Computed values

| Compound | Symmetry | Case | Method | Net spin moment of the cell [μB] | Largest spin moment on one atom [μB] |
|---|---|---|---|---|---|
| Rb2LiFeF6 | No. 225 | Sn-on-Fe substitution, sublattice concentration 1/4 | DFT-PBEsol | 14 | 3.997 |